Computed values

crystal; system; theory; remark; Ni 2p3/2 core-level shift with respect to the substrate line [eV]; initial-state term of ΔE_B(Ni 2p3/2) relative to the substrate line [eV]; relaxation contribution to the Ni 2p3/2 chemical shift with respect to the substrate peak [eV]
bare Pnma-NiSi(010) (shortest cell edge along b); "surface Ni atom (bonded to 4 Si, and to C of the adsorbate; level with the adsorbate-free surface's top heavy atom) beside reacted CF3COOH (split into OH (on Si) and C2F3O (on Ni and Si)), 0.89 nm⁻² coverage"; r2SCAN ΔSCF on r2SCAN+rVV10 geometries; "its lab check passed, but had no case like this; the thin slab distorts; the surface is metastable, as it has a lower form; other products may be lower"; -0.70; -0.69; -0.01